Simulation summary

crystal  case  functional  remark  ¹⁷O quadrupole coupling C_Q (eQV_zz/h) [MHz]  quadrupolar asymmetry
low-density amorphous InGaZnO4 (5.24 g/cm³)  O atom (bonded to 1 In and 2 Ga; 3.46 Å from the defect) at an O vacancy (charge +2; the missing O was bonded to 2 In and 2 Zn; nearest metals In at 2.0 Å, Zn at 2.2 Å, Zn at 2.3 Å, Ga at 3.4 Å and Ga at 3.8 Å)  DFT-r2SCAN  such values missed their lab check; a learned potential made the glass; includes a lasting rearrangement of the glass  6.16  0.14